DFT results

(001)-oriented ferroelectric PbZr0.5Ti0.5O3 film (P4mm) sandwiched between short-circuited rhodium-terminated RhAl(001) electrodes, 17 cation planes thick, ending in (Zr,Ti)O2, ordered alloy, CsCl-type RhAl strained to fit the film, abrupt single-domain model, at the interface that the polarization points toward by r²SCAN+rVV10 (remark: not checked against measurements; the electrode is strained by up to 5.2%) → number of contacts per unit area between film Zr and electrode Rh atoms 12.6 per nm², minimum distance between Zr in the film and Rh in the electrode 2.76 Å, average Zr(film)–Rh(electrode) bond length 2.76 Å, number of contacts per unit area between film Zr and electrode Al atoms 3.1 per nm², minimum distance between Zr in the film and Al in the electrode 3.32 Å, average Zr(film)–Al(electrode) bond length 3.32 Å